Calculated properties

* PtNiAl (P3m1): PET-OMat-S (machine-learned potential) elastic constant C44 61.16 GPa, Poisson's ratio (Hill average) 0.345, longitudinal speed of sound in a polycrystal 4.700 km/s, transverse speed of sound in a polycrystal 2.286 km/s, elastic Debye temperature 319.9 K